[DFT-r2SCAN] orthorhombic Zr₃PbO in Cmcm, no. 63, interstitial beryllium atom (Beᵢ) (remark: with one O atom pushed out of its site): volume that one added Be atom takes up = 17.8 Å³